We ran DFT (r2SCAN) on interstitial B at the threading edge (a-type) dislocation in SiC (space group P63mc) (4H polytype, Burgers vector 1/3⟨11-20⟩, line along [0001], glide plane (1-100), lowest core structure found, one defect per 10.1 Å of line) and found that its nearest-neighbour distance of B in the bulk, charge state +1 is 1.74 Å and its net charge on the boron atom from Löwdin population analysis, for the bulk defect with total charge +1 is -0.25 e.